DFT results

We ran DFT-PBEsol on β-trigermanium tetranitride [P6_3/m, no. 176] (-1.5% uniaxial strain parallel to [0001]) (remark: doubtful) and found that its hole conductivity effective mass (directional harmonic mean) is 3.089 m₀. When Ta2O5 [Pmmn] (-0.75% uniaxial strain along [010]) is calculated with DFT-PBE, the hole conductivity effective mass (directional harmonic mean) is 2.369 m₀, the total energy per atom referenced to zero strain is 0.587 meV atom⁻¹ and the tension-positive uniaxial stress is -1.736 GPa. When SnGe3Si2N8 [Pm] is calculated with TPSS (remark: doubtful), the hole conductivity effective mass (directional harmonic mean) is 1.579 m₀. When rhombohedral ordered ScAl0.5Ga0.5O3 [R-3, no. 148] (at p = 15 GPa) is calculated with DFT-PBE, the hole conductivity effective mass (directional harmonic mean) is 1.095 m₀. We ran DFT-PBEsol on rhombohedral ScInGa2O6 [R3, no. 146] (under biaxial strain of +2.25% in the (0001) plane, other dimensions fixed) (remark: doubtful) and found that its hole conductivity effective mass (directional harmonic mean) is 2.562 m₀ and its total energy per atom referenced to zero strain is 15.12 meV atom⁻¹. We ran DFT-PBEsol on Ba2TiSnO6 [P4/mmm] (+3% uniaxial strain along [100], other dimensions held) and found that its hole conductivity effective mass (directional harmonic mean) is 1.093 m₀, its total energy per atom referenced to zero strain is 10.51 meV atom⁻¹ and its tension-positive uniaxial stress is 8.448 GPa. When rhombohedral Pb2Zn3S4Se [R3m, no. 160] is calculated with DFT-PBEsol, the hole conductivity effective mass (directional harmonic mean) is 0.884 m₀. We ran DFT (LDA) on monoclinic ordered CuIn0.5Ga0.5O2 [C2/m, no. 12] (-2% uniaxial strain parallel to [001]) (remark: doubtful) and found that its hole conductivity effective mass (directional harmonic mean) is 1.842 m₀. We ran DFT-PBEsol on orthorhombic SrHfO3 (strontium hafnium oxide) [Imma, no. 74] and found that its hole conductivity effective mass (directional harmonic mean) is 2.157 m₀. When cubic Ba2ZrSnO6 [Fm-3m, no. 225] (-1.5% uniaxial strain parallel to [111]) is calculated with DFT-PBE, the hole conductivity effective mass (directional harmonic mean) is 1.243 m₀, the total energy per atom referenced to zero strain is 2.379 meV atom⁻¹ and the tension-positive uniaxial stress is -3.325 GPa. We ran DFT-PBEsol on tetragonal YNbO4 (yttrium orthoniobate) [P4/nbm, no. 125] (remark: doubtful) and found that its hole conductivity effective mass (directional harmonic mean) is 2.336 m₀. When rhombohedral Y3ScO6 [R3, no. 146] ((10-10) in-plane biaxial strain of -0.5%) is calculated with DFT (LDA) (remark: doubtful), the hole conductivity effective mass (directional harmonic mean) is 2.708 m₀.